Computed values

According to r²SCAN, Ta2RhZn intermetallic [R-3m] (no spin) has a volume of 15.9 Å³ per atom. According to r2SCAN+rVV10, B3N3I2 [Pc] has a volume of 17.0 Å³ per atom.